DFT results

Within DFT (r2SCAN), LaYMg₂ [P4/mmm] is found to have an EFG tensor eigenvalue V_zz for La of 2.22 ×10²¹ V/m², a lanthanum electric field gradient (EFG) asymmetry parameter of 0.00, a La quadrupolar coupling constant C_Q (absolute value) of 11.1 MHz, a position of the highest-frequency peak in the lanthanum NQR spectrum of 2.37 MHz, an EFG tensor eigenvalue V_zz for Y of -0.24 ×10²¹ V/m² and an yttrium electric field gradient (EFG) asymmetry parameter of 0.00. Ca₃Ni₂O₇ [Cmc2₁] was studied in r2SCAN+U, where its EFG tensor eigenvalue V_zz for Ni equals -1.14 ×10²¹ V/m², its nickel electric field gradient (EFG) asymmetry parameter equals 0.17, its Ni quadrupolar coupling constant C_Q (absolute value) equals 4.48 MHz and its position of the highest-frequency peak in the nickel NQR spectrum equals 2.25 MHz. Within r2SCAN+rVV10, Ba2PmPaS6 [P21/c] is found to have an EFG tensor eigenvalue V_zz for Ba of -4.86 ×10²¹ V/m², a barium electric field gradient (EFG) asymmetry parameter of 0.06, a Ba quadrupolar coupling constant C_Q (absolute value) of 27.7 MHz, a position of the highest-frequency peak in the barium NQR spectrum of 13.9 MHz, an EFG tensor eigenvalue V_zz for Pa of 3.50 ×10²¹ V/m² and a protactinium electric field gradient (EFG) asymmetry parameter of 0.84. C₁₂H₂₈B₁₀Si₂ [C2/m] was studied in r2SCAN+rVV10, where its EFG tensor eigenvalue V_zz for Si equals 3.82 ×10²¹ V/m² and its silicon electric field gradient (EFG) asymmetry parameter equals 0.00. Within DFT (r2SCAN), Sc₄GaC₂S [P-6m2] is found to have an EFG tensor eigenvalue V_zz for Ga of -20.3 ×10²¹ V/m², a gallium electric field gradient (EFG) asymmetry parameter of 0.00, a Ga quadrupolar coupling constant C_Q (absolute value) of 83.8 MHz, a position of the highest-frequency peak in the gallium NQR spectrum of 41.9 MHz, an EFG tensor eigenvalue V_zz for C of 0.41 ×10²¹ V/m² and a carbon electric field gradient (EFG) asymmetry parameter of 0.00. Within r2SCAN+U, Mn₂O(BO₃) [P2₁/c] is found to have an EFG tensor eigenvalue V_zz for B of 2.68 ×10²¹ V/m², a boron electric field gradient (EFG) asymmetry parameter of 0.20, a B quadrupolar coupling constant C_Q (absolute value) of 2.63 MHz and a position of the highest-frequency peak in the boron NQR spectrum of 1.32 MHz. Within r2SCAN+rVV10, LaMnInSe3 [Pnma] is found to have an EFG tensor eigenvalue V_zz for La of 5.33 ×10²¹ V/m², a lanthanum electric field gradient (EFG) asymmetry parameter of 0.81, a La quadrupolar coupling constant C_Q (absolute value) of 26.5 MHz, a position of the highest-frequency peak in the lanthanum NQR spectrum of 5.29 MHz, an EFG tensor eigenvalue V_zz for Mn of 3.68 ×10²¹ V/m² and a manganese electric field gradient (EFG) asymmetry parameter of 0.59. CaSc₂Zn₃ [P4/mmm] was studied in DFT (r2SCAN), where its EFG tensor eigenvalue V_zz for Ca equals -2.09 ×10²¹ V/m², its calcium electric field gradient (EFG) asymmetry parameter equals 0.00, its Ca quadrupolar coupling constant C_Q (absolute value) equals 2.06 MHz, its position of the highest-frequency peak in the calcium NQR spectrum equals 0.442 MHz, its EFG tensor eigenvalue V_zz for Sc equals 1.14 ×10²¹ V/m² and its scandium electric field gradient (EFG) asymmetry parameter equals 0.00. Within r2SCAN+rVV10, CuMnFeTe₃ [P2₁/m] is found to have an EFG tensor eigenvalue V_zz for Cu of -1.07 ×10²¹ V/m², a copper electric field gradient (EFG) asymmetry parameter of 0.76, a Cu quadrupolar coupling constant C_Q (absolute value) of 5.70 MHz, a position of the highest-frequency peak in the copper NQR spectrum of 3.11 MHz, an EFG tensor eigenvalue V_zz for Mn of -1.57 ×10²¹ V/m² and a manganese electric field gradient (EFG) asymmetry parameter of 0.13. MgCrSi₂O₆ [C2/c] was studied in r2SCAN+U, where its EFG tensor eigenvalue V_zz for Mg equals -0.75 ×10²¹ V/m², its magnesium electric field gradient (EFG) asymmetry parameter equals 0.22, its Mg quadrupolar coupling constant C_Q (absolute value) equals 3.60 MHz, its position of the highest-frequency peak in the magnesium NQR spectrum equals 1.07 MHz, its EFG tensor eigenvalue V_zz for Cr equals 4.73 ×10²¹ V/m² and its chromium electric field gradient (EFG) asymmetry parameter equals 0.85. PaCl₄F [I4/m] was studied in r2SCAN+rVV10, where its EFG tensor eigenvalue V_zz for F equals 6.34 ×10²¹ V/m² and its fluorine electric field gradient (EFG) asymmetry parameter equals 0.00. Within DFT (r2SCAN), K₂USnO₆ [Fm-3m] is found to have an EFG tensor eigenvalue V_zz for K of 0.00 ×10²¹ V/m², an EFG tensor eigenvalue V_zz for U of 0.00 ×10²¹ V/m², an EFG tensor eigenvalue V_zz for Sn of 0.00 ×10²¹ V/m², an EFG tensor eigenvalue V_zz for O of 6.72 ×10²¹ V/m², an oxygen electric field gradient (EFG) asymmetry parameter of 0.00 and an O quadrupolar coupling constant C_Q (absolute value) of 4.16 MHz. Within r2SCAN+rVV10, NaCeBrCl₄ [C2/m] is found to have an EFG tensor eigenvalue V_zz for Na of 0.71 ×10²¹ V/m², a sodium electric field gradient (EFG) asymmetry parameter of 0.07, a Na quadrupolar coupling constant C_Q (absolute value) of 1.79 MHz, a position of the highest-frequency peak in the sodium NQR spectrum of 0.894 MHz, an EFG tensor eigenvalue V_zz for Ce of 12.4 ×10²¹ V/m² and a cerium electric field gradient (EFG) asymmetry parameter of 0.69. Rb₃La₂PuO₆ [C2/m] was studied in r2SCAN+U, where its EFG tensor eigenvalue V_zz for La equals 20.1 ×10²¹ V/m², its lanthanum electric field gradient (EFG) asymmetry parameter equals 0.03, its La quadrupolar coupling constant C_Q (absolute value) equals 100 MHz and its position of the highest-frequency peak in the lanthanum NQR spectrum equals 21.5 MHz. Within DFT (r2SCAN), NaPrP₂S₆ [P2₁/c] is found to have an EFG tensor eigenvalue V_zz for Na of 0.38 ×10²¹ V/m², a sodium electric field gradient (EFG) asymmetry parameter of 0.74, a Na quadrupolar coupling constant C_Q (absolute value) of 0.967 MHz and a position of the highest-frequency peak in the sodium NQR spectrum of 0.525 MHz. CaAg₆In₆ [Immm] was studied in DFT (r2SCAN), where its EFG tensor eigenvalue V_zz for Ca equals -0.39 ×10²¹ V/m², its calcium electric field gradient (EFG) asymmetry parameter equals 0.20, its Ca quadrupolar coupling constant C_Q (absolute value) equals 0.388 MHz and its position of the highest-frequency peak in the calcium NQR spectrum equals 0.083 MHz. Within r2SCAN+rVV10, Cs₂UO₂Cl₄ (dicesium uranyl tetrachloride) [C2/m] is found to have an EFG tensor eigenvalue V_zz for O of 0.45 ×10²¹ V/m², an oxygen electric field gradient (EFG) asymmetry parameter of 1, an O quadrupolar coupling constant C_Q (absolute value) of 0.279 MHz, a position of the highest-frequency peak in the oxygen NQR spectrum of 0.074 MHz, an EFG tensor eigenvalue V_zz for Cl of -5.74 ×10²¹ V/m² and a chlorine electric field gradient (EFG) asymmetry parameter of 0.79. Within r2SCAN+U, LiCr₂F₆ [Pc] is found to have an EFG tensor eigenvalue V_zz for Li of 0.062 ×10²¹ V/m², a lithium electric field gradient (EFG) asymmetry parameter of 0.93, a Li quadrupolar coupling constant C_Q (absolute value) of 0.060 MHz and a position of the highest-frequency peak in the lithium NQR spectrum of 0.034 MHz. Within DFT (r2SCAN), Co2FeSe4 [Cm] is found to have an EFG tensor eigenvalue V_zz for Fe of -4.66 ×10²¹ V/m² and an iron electric field gradient (EFG) asymmetry parameter of 0.45. Zr₂ZnB₂ [Cmmm] was studied in DFT (r2SCAN), where its EFG tensor eigenvalue V_zz for Zr equals -3.07 ×10²¹ V/m², its zirconium electric field gradient (EFG) asymmetry parameter equals 0.61, its Zr quadrupolar coupling constant C_Q (absolute value) equals 13.1 MHz, its position of the highest-frequency peak in the zirconium NQR spectrum equals 3.69 MHz, its EFG tensor eigenvalue V_zz for Zn equals 2.25 ×10²¹ V/m² and its zinc electric field gradient (EFG) asymmetry parameter equals 0.11. Within DFT (r2SCAN), LaYMg₂Ag₄ [R-3m] is found to have an EFG tensor eigenvalue V_zz for Mg of 1.15 ×10²¹ V/m², a magnesium electric field gradient (EFG) asymmetry parameter of 0.00, a Mg quadrupolar coupling constant C_Q (absolute value) of 5.55 MHz and a position of the highest-frequency peak in the magnesium NQR spectrum of 1.67 MHz. Within DFT (r2SCAN), Y₂ScMgC [P4/mmm] is found to have an EFG tensor eigenvalue V_zz for Mg of 1.05 ×10²¹ V/m², a magnesium electric field gradient (EFG) asymmetry parameter of 0.00, a Mg quadrupolar coupling constant C_Q (absolute value) of 5.07 MHz, a position of the highest-frequency peak in the magnesium NQR spectrum of 1.52 MHz, an EFG tensor eigenvalue V_zz for C of -0.77 ×10²¹ V/m² and a carbon electric field gradient (EFG) asymmetry parameter of 0.00. La₄Rh₃ [I-43d] was studied in DFT (r2SCAN), where its EFG tensor eigenvalue V_zz for La equals -4.95 ×10²¹ V/m², its lanthanum electric field gradient (EFG) asymmetry parameter equals 0.00, its La quadrupolar coupling constant C_Q (absolute value) equals 24.7 MHz, its position of the highest-frequency peak in the lanthanum NQR spectrum equals 5.28 MHz, its EFG tensor eigenvalue V_zz for Rh equals -12.1 ×10²¹ V/m² and its rhodium electric field gradient (EFG) asymmetry parameter equals 0.00. Within DFT (r2SCAN), Zr₂Ni₁₄Si₃ [R-3m] is found to have an EFG tensor eigenvalue V_zz for Zr of 4.91 ×10²¹ V/m², a zirconium electric field gradient (EFG) asymmetry parameter of 0.00, a Zr quadrupolar coupling constant C_Q (absolute value) of 20.9 MHz, a position of the highest-frequency peak in the zirconium NQR spectrum of 6.27 MHz, an EFG tensor eigenvalue V_zz for Si of 2.26 ×10²¹ V/m² and a silicon electric field gradient (EFG) asymmetry parameter of 0.90. La₂Rh₄GaSb₃ [P-4m2] was studied in DFT (r2SCAN), where its EFG tensor eigenvalue V_zz for La equals 2.73 ×10²¹ V/m², its lanthanum electric field gradient (EFG) asymmetry parameter equals 0.76, its La quadrupolar coupling constant C_Q (absolute value) equals 13.6 MHz, its position of the highest-frequency peak in the lanthanum NQR spectrum equals 2.74 MHz, its EFG tensor eigenvalue V_zz for Ga equals -4.42 ×10²¹ V/m² and its gallium electric field gradient (EFG) asymmetry parameter equals 0.00. CsKTcF6 [P-31c] was studied in DFT (r2SCAN), where its EFG tensor eigenvalue V_zz for F equals 10.4 ×10²¹ V/m² and its fluorine electric field gradient (EFG) asymmetry parameter equals 0.04. Within r2SCAN+rVV10, ordered W₀.₅Mo₀.₅Te₂ [Cmm2] is found to have an EFG tensor eigenvalue V_zz for W of -19.6 ×10²¹ V/m², a tungsten electric field gradient (EFG) asymmetry parameter of 0.03, an EFG tensor eigenvalue V_zz for Mo of -7.10 ×10²¹ V/m², a molybdenum electric field gradient (EFG) asymmetry parameter of 0.14, a Mo quadrupolar coupling constant C_Q (absolute value) of 3.78 MHz and a position of the highest-frequency peak in the molybdenum NQR spectrum of 1.13 MHz. Within r2SCAN+rVV10, Fr₂CaSnCl₆ [Fm-3m] is found to have an EFG tensor eigenvalue V_zz for Fr of 0.00 ×10²¹ V/m², an EFG tensor eigenvalue V_zz for Ca of 0.00 ×10²¹ V/m², an EFG tensor eigenvalue V_zz for Sn of 0.00 ×10²¹ V/m², an EFG tensor eigenvalue V_zz for Cl of 6.01 ×10²¹ V/m², a chlorine electric field gradient (EFG) asymmetry parameter of 0.00 and a Cl quadrupolar coupling constant C_Q (absolute value) of 11.9 MHz. FeRh₆Zn [P4/mmm] was studied in DFT (r2SCAN), where its EFG tensor eigenvalue V_zz for Fe equals -0.23 ×10²¹ V/m², its iron electric field gradient (EFG) asymmetry parameter equals 0.00, its EFG tensor eigenvalue V_zz for Zn equals 0.42 ×10²¹ V/m², its zinc electric field gradient (EFG) asymmetry parameter equals 0.00, its Zn quadrupolar coupling constant C_Q (absolute value) equals 1.23 MHz and its position of the highest-frequency peak in the zinc NQR spectrum equals 0.369 MHz. Cs₄Sc₆CCl₁₃ [I4₁/amd] was studied in r2SCAN+rVV10, where its EFG tensor eigenvalue V_zz for Cs equals 6.02 ×10²¹ V/m², its cesium electric field gradient (EFG) asymmetry parameter equals 0.50, its Cs quadrupolar coupling constant C_Q (absolute value) equals 0.499 MHz, its position of the highest-frequency peak in the cesium NQR spectrum equals 0.104 MHz, its EFG tensor eigenvalue V_zz for C equals 0.06 ×10²¹ V/m² and its carbon electric field gradient (EFG) asymmetry parameter equals 0.00. Within DFT (r2SCAN), Ce₄Fe₃B₆ [R-3m] is found to have an EFG tensor eigenvalue V_zz for B of 0.52 ×10²¹ V/m², a boron electric field gradient (EFG) asymmetry parameter of 0.11, a B quadrupolar coupling constant C_Q (absolute value) of 0.514 MHz and a position of the highest-frequency peak in the boron NQR spectrum of 0.258 MHz. Within DFT (r2SCAN), BaAgCd2 [Cmcm] is found to have an EFG tensor eigenvalue V_zz for Cd of -4.66 ×10²¹ V/m² and a cadmium electric field gradient (EFG) asymmetry parameter of 0.07.